Calculated properties

Task: estimate the GW (G₀W₀@PBE) result for Mg2O3Zn (P-3m1) (-0.5% [0001] uniaxial strain).
Answer: calculated smallest direct gap 5.186 eV

Q: What does rev-vdW-DF2 give for O6SiSnW (R3)?
A: The density is 6.012 g/cm³, the mean distance to the nearest neighbour is 1.853 Å, the lattice constant a is 5.444 Å, the lattice constant c is 13.78 Å and the mean distance from the W site to its 6 nearest neighbours is 1.953 Å.